At the HSE06 + spin-orbit coupling level, holes in CaBO2(OH) (P21/c) shows a max. power factor/τ (T = 300 K) of 19 ×10¹⁰ W/(m K² s), a max. power factor/τ (T = 600 K) of 27 ×10¹⁰ W/(m K² s) and a max. power factor/τ (T = 900 K) of 27 ×10¹⁰ W/(m K² s).

At the r2SCAN + spin-orbit coupling level, holes in the valence band of GaSiTe3 (P-31m, #162) (remark: The undoped crystal's own electrons and holes change the coefficient by 10 μV/K or more up to 10¹⁸ per cm³ at 300 K, up to 10¹⁹ at 600 K and up to 10²⁰ at 900 K, and the second set's often at heavier doping and lower temperature too. Those values, of which some even have their sign reversed, hang on the gap, and on giving electrons and holes the same relaxation time. r2SCAN usually makes a gap too narrow. HSE06 gives these bands a gap of 0.42 eV) shows a max. power factor/τ (T = 300 K) of 16 ×10¹⁰ W/(m K² s), a max. power factor/τ (T = 600 K) of 35 ×10¹⁰ W/(m K² s) and a max. power factor/τ (T = 900 K) of 49 ×10¹⁰ W/(m K² s).

At the r2SCAN + spin-orbit coupling level, holes in the valence band of BaSiTe3 (P-1, #2) (remark: The undoped crystal's own electrons and holes change the coefficient by 10 μV/K or more up to 10¹⁸ per cm³ at 900 K, and the second set's often at heavier doping and lower temperature too. Those values hang on the gap, and on giving electrons and holes the same relaxation time. r2SCAN usually makes a gap too narrow. HSE06 gives these bands a gap of 1.43 eV) shows a max. power factor/τ (T = 300 K) of 10 ×10¹⁰ W/(m K² s), a max. power factor/τ (T = 600 K) of 21 ×10¹⁰ W/(m K² s) and a max. power factor/τ (T = 900 K) of 26 ×10¹⁰ W/(m K² s).

At the r2SCAN + spin-orbit coupling level, conduction-band electrons in marcasite-type RuSb2 (Pnnm, #58) (remark: The undoped crystal's own electrons and holes change the coefficient by 10 μV/K or more up to 10¹⁹ per cm³ at 300 K, up to 10²⁰ at 600 K and up to 10²⁰ at 900 K, and the second set's often at heavier doping and lower temperature too. Those values, of which some even have their sign reversed, hang on the gap, and on giving electrons and holes the same relaxation time. HSE06 gives these bands a gap of 0.52 eV) shows a max. power factor/τ (T = 300 K) of 8.8 ×10¹⁰ W/(m K² s), a max. power factor/τ (T = 600 K) of 25 ×10¹⁰ W/(m K² s) and a max. power factor/τ (T = 900 K) of 49 ×10¹⁰ W/(m K² s).